- MgLa$_{2}$Zn (No. 225): HISS bulk modulus 40 GPa
- Mn$_{7}$S$_{3}$Te$_{4}$ (No. 44): MACE-MPA-0 (machine-learned potential) (remark: not the ground state) bulk modulus 35 GPa
- Hg$_{2}$Zn$_{3}$S$_{5}$ (No. 160): PBE0 bulk modulus 67 GPa
- CsKCd$_{2}$Cl$_{4}$Br$_{2}$ (No. 139): HSE06 bulk modulus 31 GPa
- L12 TiZn$_{3}$ (No. 221): GGA-PBEsol bulk modulus 115 GPa
- TiIr$_{4}$Pt (No. 216): GGA-PBEsol bulk modulus 286 GPa
- LaGe$_{2}$TaO$_{8}$ (No. 82): GGA-PBEsol bulk modulus 195 GPa
- La$_{3}$GaC (No. 221): GGA-PBEsol bulk modulus 60 GPa
- Hf$_{2}$N$_{2}$Se (No. 71): GGA-PBEsol bulk modulus 137 GPa
- ZrNbSi (No. 46): GGA-PBEsol bulk modulus 165 GPa
- Sc$_{4}$GeSe$_{2}$Te (No. 10): MACE-MPA-0 (machine-learned potential) bulk modulus 64 GPa
- MnFe$_{2}$Ni$_{3}$ (No. 10): GGA-PBEsol bulk modulus 175 GPa
- FeRu$_{3}$Pt$_{8}$ (No. 12): GGA-PBEsol (remark: not the ground state) bulk modulus 287 GPa
- CuGaSn (No. 216): GGA-PBEsol bulk modulus 80 GPa
- InGa$_{2}$P$_{2}$As (No. 44): PET-OMAD-S (machine-learned potential) bulk modulus 68 GPa
- Sc2In3N5 (Imm2): GGA-PBEsol bulk modulus 140 GPa